Simulation summary

At the LDA level, the Ti6Pb2O(10-10) surface (space group P-3m1, no. 164) (10.3 Å film) shows a calculated band gap of 0.0 eV.